Crystal & observed & Functional & Result \\
\hline
Pmc21 AlGaN2(100) [wurtzite (11-20)]/Fm-3m HfO2(110) heterointerface & - & r²SCAN+rVV10 with HSE06 band edges & valence offset (film less substrate) 1.62 eV; conduction offset (film less substrate) 0.57 eV \\
C2/c SnNb2O6(100)/Pbca HfO2(011) heterointerface & - & r²SCAN+rVV10 with HSE06 band edges & valence offset (film less substrate) 2.11 eV; conduction offset (film less substrate) -1.41 eV \\
F-43m CdSe(100)/F-43m ZnTe(100) heterointerface, lattice match 2 & the interface of ZnTe with CdSe: valence band offset 0.7 eV (ZnTe's edge is the higher, derived from conduction offset and gaps) & HSE06 & valence offset (film less substrate) -0.91 eV \\
F-43m AlSb(100)/F-43m InAs(100) heterointerface, lattice match 3 & the interface of InAs with AlSb: valence band offset 0.11 eV (AlSb's edge is the higher, 300 K) & r²SCAN+rVV10 with dielectric-dependent hybrid r²SCAN band edges & valence offset (film less substrate) 0.15 eV \\